SnGeO3 (space group Cmcm) by MACE-MPA-0 (machine-learned potential) => lowest q = 0 optical phonon frequency ν_opt (minus sign if imaginary) 70.86 cm⁻¹
LaHfSbO6 (space group P312) by SevenNet-0 (machine-learned potential) => lowest q = 0 optical phonon frequency ν_opt (minus sign if imaginary) 100.1 cm⁻¹
Co₃Fe (space group P6₃/mmc) by EAM (force field) => lowest q = 0 optical phonon frequency ν_opt (minus sign if imaginary) 108.9 cm⁻¹
Pb₂P₂O₇ (space group C2/m) by MACE-MPA-0 (machine-learned potential) => lowest q = 0 optical phonon frequency ν_opt (minus sign if imaginary) 30.00 cm⁻¹